DFT results

When Ti2Nb2VN5 [P3m1] is calculated with rSCAN, the N(E) within ~0.2 eV of E_F is 0.493 states/eV per atom. When Sc2BiSbO8 [Immm] is calculated with LDA, the volume per atom is 12.1 Å^3/atom. We ran r²SCAN on CaBi2SnO6 [R3] (at a pressure of 6 GPa) (remark: without LO-TO splitting) and found that its highest Γ-point phonon frequency is 656 cm⁻¹. When Ga2BNSb2 [Imm2] is calculated with HSE (remark: without LO-TO splitting), the highest Γ-point phonon frequency is 983 cm⁻¹. When In4N2PAs [Pm] (applied [010]–[001] shear of +6.75%) is calculated with r²SCAN (remark: without LO-TO splitting), the highest Γ-point phonon frequency is 501 cm⁻¹. We ran GFN1-xTB (tight binding) on B5N4Sb [I-4] and found that its elastic constant C13 is 155.7 GPa, its elastic constant C33 is 460.7 GPa, its elastic constant C44 is 219.2 GPa, its Hill-averaged Poisson ratio is 0.221, its empirical-model Hv is 24.86 GPa and its polycrystalline longitudinal sound velocity is 9.695 km/s. We ran PET-OMat-S (machine-learned potential) on AgMg2AlO4 [I-42m] and found that its elastic constant C44 is 53.70 GPa, its Hill-averaged Poisson ratio is 0.350, its polycrystalline longitudinal sound velocity is 6.324 km/s, its aggregate shear-wave velocity V_S is 3.039 km/s and its Θ_D (elastic) is 437.2 K. When HfScB4 [P6/mmm] (1:1 superlattice) is calculated with r²SCAN+rVV10, the volume per atom is 9.9 Å^3/atom.